Computed values

Formula & Space group & System & Method & Remark & Result & experiment \\
\hline
cubic WCo₄Pt & F4̄3m, No. 216 & - & r²SCAN & doubtful; without LO-TO splitting & maximum zone-center phonon frequency (no LO-TO splitting) 380 cm^-1 & - \\
CsRbNiC2 & P-6m2 & - & GGA-PBEsol & - & formation energy 0.16 eV per atom & - \\
MgAg4Sn & F-43m & - & PET-OMat-S (machine-learned potential) & - & atomic volume 20.2 A^3/atom & - \\
cubic hafnium dodecaboride & Fm3̄m, No. 225 & - & rSCAN & - & reflectance R at λ = 589 nm 25.44 %; refractive index n (λ = 589 nm) 1.333; absorption index k at 589 nm 1.307; refractive index n (λ = 193 nm) 2.174; absorption index k at 193 nm 1.601 & - \\
hexagonal arsenic(III) oxide & P6₃mc, No. 186 & at 12 GPa & HSE & - & computed electronic band gap 2.17 eV & As2O3 (monoclinic, P21/c) at ambient pressure: band gap 4.0 eV \\
Ca2MgMoO6 & P-1 & on the lattice of Sr2MgMoO6 & GGA-PBEsol & - & mean nearest-neighbour (NN) spacing 2.030 angstrom; Ca-site bond length averaged over the 12 nearest neighbours 2.805 angstrom & - \\
tetragonal Pb₂ZrSnO₆ & P4/mmm, No. 123 & - & GGA-PBEsol & - & absorption edge at α = 10 μm⁻¹ 3.426 eV; reflectance R at λ = 589 nm 22.46 %; refractive index n (λ = 589 nm) 2.802; absorption index k at 589 nm 0.000; refractive index n (λ = 193 nm) 2.044; absorption index k at 193 nm 2.109 & - \\
hexagonal Ti₅Al₄ & P6₃/mcm, No. 193 & on the lattice of Zr5Al4 & r²SCAN & - & mean nearest-neighbour (NN) spacing 2.832 angstrom; first-shell ⟨d⟩ at the Ti site 3.107 angstrom & - \\
tetragonal WAl₂OF₅ & I4mm, No. 107 & - & SOGGA11 & doubtful: the average over energy may be far from the value at the Fermi level itself, and can even change the other way & mean density of states in a window of roughly ±0.2 eV centred on EF 0.597 states/eV per atom & - \\
hexagonal NbIrSi & P6̄2m, No. 189 & - & MACE-MPA-0 (machine-learned potential) & - & bulk modulus B 259 GPa & - \\
tetragonal Ca₂HfO₄ & I4/mmm, No. 139 & - & r²SCAN & - & directionally averaged hole effective mass (harmonic mean) 1.441 m_0 & - \\
tetragonal Hf₅Mn₄Cu & P4/mmm, No. 123 & -2.4% uniaxial strain along [110] & HSEsol & - & magnetization M 0.45 μB per atom & - \\
rhombohedral KTiTe₂ & R3m, No. 160 & on the lattice of KZrTe2 & PBEsol+DMFT & - & largest paramagnetic-state d-shell local moment at long times 0.791 Bohr magnetons; largest unscreened (instantaneous) d-shell local moment 1.664 Bohr magnetons; quasiparticle mass renormalisation 1.838 & - \\
trigonal Sc₂H₂FBr₃ & P3m1, No. 156 & - & HSE06+D3 & - & computed electronic band gap 4.01 eV & - \\
monoclinic Ca₄PbSeI₂ & P2/m, No. 10 & - & GGA-PBEsol & - & formation energy -1.33 eV per atom & - \\
tetragonal Ta₂Mo₃ & I4/mmm, No. 139 & - & GGA-PBEsol & - & mean density of states in a window of roughly ±0.2 eV centred on EF 0.510 states/eV per atom; Voigt–Reuss–Hill shear modulus 105.7 GPa; E_Hill 278.5 GPa; elastic constant C11 448.9 GPa; elastic constant C12 152.5 GPa; elastic constant C13 161.6 GPa & - \\
hexagonal americium triiodide & P6₃/m, No. 176 & - & GGA-PBEsol & - & elastic constant C44 19.54 GPa; largest local magnetic moment (spin contribution) 6.154 Bohr magnetons; Poisson's ratio from the Hill-averaged bulk and shear moduli 0.275; polycrystalline longitudinal sound velocity 2.208 km s⁻¹; vt (polycrystal) 1.231 km s⁻¹; θD^el 123.5 K & - \\
cubic TaRuCoGa & F4̄3m, No. 216 & - & AM05 & - & mean density of states in a window of roughly ±0.4 eV centred on EF 0.653 states/eV per atom; electron spin polarization in an energy window around EF 30.48 %; largest local magnetic moment (spin contribution) 0.735 Bohr magnetons & - \\
PdSn4 & Ccce & +2% biaxial strain in the (001) plane & GGA-PBEsol & doubtful & mean density of states in a window of roughly ±0.2 eV centred on EF 0.380 states/eV per atom; strain energy Es 5.013 meV/atom & - \\
trigonal ordered Cd₀.₂₅Zn₀.₇₅S₀.₇₅Se₀.₂₅ & P3m1, No. 156 & - & PET-OMAD-S (machine-learned potential) & - & elastic constant C44 22.29 GPa; Poisson's ratio from the Hill-averaged bulk and shear moduli 0.324; polycrystalline longitudinal sound velocity 4.650 km s⁻¹; vt (polycrystal) 2.375 km s⁻¹; θD^el 286.1 K & - \\
triclinic C₁₀H₁₂As₂O₄ & P1̄, No. 2 & - & r2SCAN+D3(BJ) & - & atomic volume 10.7 A^3/atom & - \\
tetragonal Fe₆CoPt₂Ni₃ & P4mm, No. 99 & - & PET-OMat-S (machine-learned potential) & - & min. optical phonon freq. at Γ (imag. as negative) 47.94 cm^-1 & - \\
L12 Pt₃Ag & - & +1.5% uniaxial strain along [111] & EAM (force field) & - & strain energy Es 2.236 meV/atom; uniaxial normal stress (compression negative) 3.070 GPa & - \\
rhombohedral copper aluminum disulfide & R3m, No. 160 & - & HSE & - & computed smallest direct gap 2.911 eV; median optical excitation energy 7.324 eV & CuAlS2 (chalcopyrite, I-42d): band gap 3.5 eV (direct) \\